aluminum nitride (AlN) in P6_3mc, No. 186, ordered alloy formed by replacing 1 out of every 8 Al atoms with C, wurtzite structure, neutral Al7CN8 supercell, space group Cm, uniaxial tension along [0001], all other stress components relaxed by DFT (PBEsol) (remark: the cell distorts with no load, and only one orientation of that was followed) => σ_true at 11.2% tensile strain 28.8 GPa, σ_true at 11.8% tensile strain 28.6 GPa, σ_true at 12.5% tensile strain 27.2 GPa, σ_true at 15% tensile strain 20.6 GPa
Ru(acac)2(CO) adsorbed on Al/Ru-terminated RuAl(110), acac: acetylacetonate by r2SCAN+rVV10//rev-vdW-DF2 (remark: the same calculation in rev-vdW-DF2 missed its lab check; the slab's lower magnetic state isn't used) => energy of formation from Ru(s), CH4(g), H2O(g) and H2(g) 10.45 eV
amorphous gallium-zinc oxide (2:1 Ga:Zn), O atom (bonded to 2 Ga and 1 Zn at 1.80 to 2.01 Å), quenched sample no. 6, free of defects by r2SCAN with semicore states (remark: such values missed their lab check; a learned potential made the glass) => nuclear quadrupole coupling constant C_Q of ¹⁷O 5.89 MHz
cubic titanium nitride (TiN) in Fm-3m, No. 225, vacancy-mediated Bi diffusion, substitutional on the N site, paired with V_N by PBEsol on r2SCAN geometries (remark: the same calculation in r2SCAN missed its lab check) => activation energy of diffusion at a fixed vacancy concentration 2.69 eV
beta-silicon carbide, substitutional Ni impurity at the Si site, 3C polytype, charge +1, spin 1/2, about C3v symmetry, nucleus: Si with 4 C at 1.88 to 1.89 Å, 3.07 Å from the atom with the most spin, mean of 3 alike by HSE06 hybrid DFT (remark: the isotropic part lacks core polarization) => ²⁹Si principal hyperfine coupling constant (smallest in magnitude) 11.2 MHz, ²⁹Si hyperfine parameter A_2 (principal values ordered by magnitude) 11.6 MHz, ²⁹Si HF tensor principal value A_ii (largest in magnitude) 12.0 MHz
single Br atom inserted into amorphous W2N, in one cell, at the highest saddle of the easiest endless path, with nearby atoms W 2.37, W 2.38, W 2.43, N 2.46, N 2.50, W 2.92, W 3.00 Å away by r2SCAN meta-GGA (remark: a learned potential made the glass; no mode is imaginary here, as the unstable one also moves the host) => lowest of the three Br vibrational frequencies with host atoms fixed 115 cm⁻¹, partial-Hessian vibrational frequency (only the Br atom displaced, middle of three modes) 240 cm⁻¹, vibration frequency of the stiffest of the three bromine modes in a static host 328 cm⁻¹
glassy GeSe, reaction Ge-Ge + H2S → Ge-SH + H-Ge of one molecule with one Ge-Ge bond, selected typical bond: 2.72 Å, target Ge coordination: 2 Se and 1 Ge, leaving Ge coordination: 2 Se and 2 Ge, angles to the bond at the leaving atom: 114°, 115°, 127° by r2SCAN+rVV10 (remark: barely checked against measurements; a learned potential made the glass; probably about 0.2 eV too low, to judge by coupled cluster on molecules; includes a lasting rearrangement of the glass) => transition state energy E_TS (referenced to the free gas and pristine glass) 1.21 eV
low quartz (silica), pair made of a substitutional S impurity at the O site and a substitutional B impurity at the Si site, charge +2, spin 1/2, about C1 symmetry, nucleus: B with 3 O at 1.32 to 1.52 Å, part of the defect, 3.53 Å from the atom with the most spin by HSE06 hybrid DFT (remark: in a test radical the isotropic part was over 25% off the all-electron value) => principal ¹¹B hyperfine coupling constant of smallest magnitude 0.59 MHz, principal ¹¹B hyperfine coupling constant with the second-largest absolute value -1.09 MHz, principal ¹¹B hyperfine coupling constant with the largest absolute value -1.35 MHz, core spin-polarisation contribution to the ¹¹B Fermi contact term 0.03 MHz
Si(SiH3)3-H + Cl2 reaction (aqueous Si-H oxidation, cluster model of Si), 3 further explicit waters, etchant at 1 mol/L by DLPNO-CCSD(T)/CBS//B3LYP-D4 plus ωB97M-V/SMD solvation (remark: this method missed its lab check) => Gibbs free energy of association of the separated reactants into the reactant complex at 25 °C 31.6 kJ/mol, ΔG of the product complex vs. separated reactants (25 °C) -278.1 kJ/mol
cubic zinc telluride (ZnTe) in F-43m, No. 216, pair made of a Zn vacancy and a Zn vacancy, lowest-energy configuration for each charge state by DD-r2SCAN (remark: the pair may not be bound; not checked against measurements) => (2-/3-) level relative to the valence band maximum 1.08 eV, pressure coefficient of the energy separation from the VBM up to the (-2/-3) level -52 meV/GPa, rate of change with pressure of E_C − E_T for the (-2/-3) level 158 meV/GPa
bare Ti(0001), reaction MoO2Cl2 → MoO2Cl* + Cl* (dissociative adsorption), 1.19 nm² cell by rev-vdW-DF2//r2SCAN+rVV10 (remark: r2SCAN+rVV10 missed its lab check on barriers; a higher saddle may lie on the way; a lower path may exist; its electronic state is in doubt; other bonds change too; r2SCAN+rVV10's magnetism here may be an artefact; the saddle covers only a later part of the step; the saddle covers only part of the step) => ΔE‡_rev 0.23 eV
amorphous indium-gallium oxide (1:2 In:Ga), O atom (bonded to 1 In and 2 Ga; 3.02 Å from the defect) at an O vacancy (charge 0; the missing O was bonded to 1 In and 3 Ga; nearest metals Ga at 1.6 Å, Ga at 1.7 Å, Ga at 2.3 Å, In at 2.7 Å and Ga at 3.2 Å) by LAK on r2SCAN geometries (remark: such values missed their lab check; a learned potential made the glass) => nuclear quadrupole coupling constant C_Q of ¹⁷O 4.24 MHz
GaN(0001), with three F for every four top Ga atoms, ligand transfer F* + SiHCl(CH3)2 → Cl* + SiHF(CH3)2, which hands Cl to a top Ga atom (originally bonded to 3 N and 3 F), 1.40 nm² cell by r2SCAN+rVV10 (remark: other bonds change too; the polar slab has an unscreened field) => d_Cl-Ga (new bond, product) 2.38 angstrom
selenium-doped c-BN (F-43m) (Se on 3.12% of N sites, 2.7×10²¹ Se atoms per cm³), periodic dopants in charge state q = 0, undoped lattice parameters from r2SCAN, w/o SOC by r2SCAN meta-GGA (remark: not checked against measurements) => rigid-band Fermi level above the CBM of the pristine host at the same electron density 0.741 eV, D(E_F) for rigid bands of the pure host at matched electron density 5.8e+21 per eV per cm³
interstitial Ca atom in borosilicate glass with a B:Si ratio of 4:15, in the 0 charge state, mean over the most stable site of each cell by HSE06 on r2SCAN geometries (remark: not checked against measurements; the glass is a bond-switching model) => insertion energy relative to an isolated Ca atom -2.40 eV
NH3-assisted hydrolysis of the Si–Si bond in the silicon cluster model SiH(OH)2-SiH3 in aqueous solution, 3 added explicit waters, c(etchant) = 1 mol/L, along the associative path by ωB97M-V/SMD//B3LYP-D4 (remark: this method missed its lab check) => Gibbs free energy of association of the separated reactants into the reactant complex at 25 °C 15.9 kJ/mol, ΔG for forming the first intermediate, an adduct, from the separate reactants at 25 °C 54.1 kJ/mol, relative Gibbs energy of the adduct INT2 (25 °C, separated reactants as zero) 44.2 kJ/mol, relative free energy of TS3 with respect to the isolated reactants (Si-Si bond scission, at 25 °C) 48.3 kJ/mol, ΔG(INT3) vs. separated reactants (bond broken, new group on the center, 25 °C) 13.5 kJ/mol, free energy of the H-transfer transition state TS4 relative to the isolated reactants at 25 °C 18.6 kJ/mol